Computed values

Task: estimate the r2SCAN result for a neutral Au$_\text{Nb}$ center (next to 14 Nb) in tetragonal Au$_2$Nb$_5$ (I4/mmm, No. 139) (in the gold-rich limit, using a cell of 35 atoms).
Answer: E$_{form}$ 0.00 eV

Q: What does BEEF-vdW give for a neutral Cu-on-Pd antisite (4-fold site) in Pd3CuO6 (Cmmm) (30-atom cell, from the pure elements) (remark: doubtful: it includes the strain energy of another functional's geometry)?
A: The E$_{form}$ is -0.31 eV.

Task: estimate the r2SCAN result for a neutral Y$_\text{Fe}$ center in cubic Fe$_4$Y$_3$Si$_4$ (I$\bar{4}$3m, No. 217) (33-atom cell, chemical potentials of the pure elements).
Answer: E$_{form}$ 2.85 eV

Task: estimate the SOGGA result for a neutral Au vacancy (site 2 of 2) in SrAuAs (P-6m2) (36-atom cell, from the pure elements) (remark: doubtful: it includes the strain energy of another functional's geometry).
Answer: E$_{form}$ 0.79 eV

Q: What does MACE-MPA-0+D3(BJ) (machine-learned potential) give for a neutral Zn vacancy (site 3 of 5) in CdZn5S4Se2 (Pm) (24-atom cell, from the pure elements)?
A: The E$_{form}$ is 3.31 eV.

Task: estimate the PBEsol result for a neutral V$_\text{Cu}$ center (next to 4 Al, 4 Co and 4 Cu) in tetragonal Al$_2$Cu$_4$Co (I4mm, No. 107) (35-atom cell, chemical potentials of the pure elements).
Answer: E$_{form}$ 1.11 eV

Q: What does PET-OMAD-S (machine-learned potential) give for a neutral In vacancy (site 2 of 6) in In6NP2As3 (P1) (24-atom cell, from the pure elements)?
A: The E$_{form}$ is 3.49 eV.

Q: What does LDA give for a neutral Si$_\text{i}$ center in trigonal ordered Sr$_{0.5}$Ca$_{0.5}$ZnSi (P$\bar{3}$m1, No. 164) (24-atom cell, chemical potentials of the pure elements) (remark: doubtful: it includes the strain energy of another functional's geometry)?
A: The E$_{form}$ is 1.48 eV.

Task: estimate the r2SCAN result for a neutral Cl vacancy (site 4 of 6) in MoNCl3 (P-1) (40-atom cell, from the pure elements) (remark: doubtful: it includes the strain energy of another functional's geometry).
Answer: E$_{form}$ 1.70 eV

Q: What does r2SCAN give for a neutral H$_\text{i}$ center in trigonal TiLi$_2$N$_2$ (P$\bar{3}$m1, No. 164) (45-atom cell, chemical potentials of the pure elements)?
A: The E$_{form}$ is 2.30 eV.

Task: estimate the r2SCAN result for a neutral V$_\text{Al}$ center (next to 4 N) in monoclinic Al$_4$Ga$_4$N$_5$As$_3$ (Cm, No. 8) (32-atom cell, chemical potentials of the pure elements) (remark: doubtful: a label or description may not fit the structure that was computed).
Answer: E$_{form}$ 0.98 eV

Task: estimate the PET-MAD-S 1.6 (machine-learned potential) result for a neutral V$_\text{In}$ center (next to 6 In, 7 La and 1 Y) in monoclinic In$_6$YLa$_5$ (C2/m, No. 12) (24-atom cell, chemical potentials of the pure elements).
Answer: E$_{form}$ 1.44 eV

Q: What does PBEsol give for a neutral Au vacancy in BaGdAuSe3 (Cmcm) (36-atom cell, from the pure elements)?
A: The E$_{form}$ is 0.63 eV.

Task: estimate the MS-B86bl result for a neutral Sr-on-Mg antisite (8-fold site) in Sr4Mg3Al (P4/mmm) (32-atom cell, from the pure elements) (remark: doubtful: it includes the strain energy of another functional's geometry).
Answer: E$_{form}$ 0.66 eV

Q: What does HSE06 give for a neutral V$_\text{Ge}$ center in tetragonal Ba$_5$Ge$_2$Bi (I4/mcm, No. 140) (32-atom cell, chemical potentials of the pure elements) (remark: doubtful: it includes the strain energy of another functional's geometry)?
A: The E$_{form}$ is 2.14 eV.

Q: What does PBEsol give for a neutral O interstitial in Pd6Cu2Ge (P-62m) (27-atom cell, from the pure elements)?
A: The E$_{form}$ is 0.23 eV.